Calculations on the reaction Mo(C2H5)Cp2Cl* → MoCp2Cl* + C2H5* on Mo(110) with rev-vdW-DF2 (remark: a lower path, on which other bonds change too, may exist) yield a transition-state Mo–C bond length for the bond being broken of 3.48 Å, a rigid-slab imaginary frequency at the first-order saddle point, given as a positive number of 242 cm⁻¹, a net adsorbate charge at the transition state from Bader analysis of -2.86 e and a ZPE correction to the forward barrier of -0.08 eV.